Computed values

Calculations on Y4PdGa12 [Im-3m] with r2SCAN yield a high-energy cut-off of the phonon spectrum of 27 meV. Calculations on electron transport in chalcopyrite zinc silicon arsenide [I-42d, tetragonal] with PBEsol on HSE06 bands + SOC (remark: The power factor isn't converged with the carriers' mesh of wavevectors) yield a high-energy cut-off of the phonon spectrum of 51 meV. Calculations on Rh₂Sb [Pnma, orthorhombic] with r2SCAN yield a high-energy cut-off of the phonon spectrum of 29 meV. Calculations on MgB [R-3m, rhombohedral] with r2SCAN yield a high-energy cut-off of the phonon spectrum of 100 meV. With PBEsol + SOC, we obtain for TiAl3-type Ni₃Ta a high-energy cut-off of the phonon spectrum of 34 meV. With r2SCAN, we obtain for Pd₄Se [P-42₁c, tetragonal] a high-energy cut-off of the phonon spectrum of 27 meV. With PBEsol + SOC, we obtain for AlNiYb [P-62m, hexagonal] a high-energy cut-off of the phonon spectrum of 39 meV. Calculations on Th2Pd [I4/mcm] with PBEsol + SOC yield a high-energy cut-off of the phonon spectrum of 19 meV.